r²SCAN gives Cd substituting for In (site 4 of 5) in In5Ga2As7 (space group Cm) (1 in 15) a substitution energy of 0.95 eV. r²SCAN predicts that a substitutional gold impurity at the silver site in AgY2Mg (space group Fm-3m) (1-in-8 replacement) has a substitution energy of -1.18 eV. LDA gives Zn substituting for Au (next to 1 Au, 4 Bi, 4 Cu and 1 Sn) in Au2Cu2SnBi (space group I4mm) (1 in 10) (remark: doubtful: it includes the strain energy of another functional's geometry) a substitution energy of 0.10 eV. HSE06 predicts that a substitutional bismuth impurity at the niobium site in NbLaBa2O6 (space group C2/m) (1-in-4 replacement) has a substitution energy of 7.19 eV. SevenNet-l3i5 (machine-learned potential) gives a substitutional cadmium impurity at the titanium site in Pd3Ti2 (space group C2/m) (1-in-12 replacement) a substitution energy of 0.68 eV. PBEsol+D3(BJ) gives a substitutional arsenic impurity at the selenium site (site 6 of 7) in Sn3GeSSe7 (space group P3m1) (1-in-21 replacement) (remark: doubtful: it includes the strain energy of another functional's geometry) a substitution energy of 1.59 eV. r²SCAN predicts that a substitutional sulfur impurity at the tellurium site in Sc2TeSe (space group P6_3/mmc) (1-in-8 replacement) has a substitution energy of -0.95 eV. optB88-vdW gives a substitutional arsenic impurity at the sulfur site (site 2 of 3) in Ta2Hf3S3Se7 (space group P3m1) (1-in-9 replacement) (remark: doubtful: it includes the strain energy of another functional's geometry) a substitution energy of 2.70 eV. SOGGA11 predicts that a substitutional aluminum impurity at the cobalt site in Sn2Co (space group I4/mcm) (1-in-8 replacement) (remark: doubtful: it includes the strain energy of another functional's geometry) has a substitution energy of 0.52 eV. PET-OMAD-S (machine-learned potential) predicts that a substitutional carbon impurity at the nitrogen site (next to 2 Ti and 2 Zr) in Ti2ZrN4 (space group Cmcm) (1-in-24 replacement) has a substitution energy of 3.91 eV. PBEsol predicts that a substitutional zirconium impurity at the hafnium site in Ni2HfB2 (space group I4/mmm) (1-in-5 replacement) has a substitution energy of 0.02 eV. PBEsol gives a substitutional nitrogen impurity at the oxygen site in Ti6CO2 (space group P-31m) (1-in-6 replacement) a substitution energy of 1.66 eV.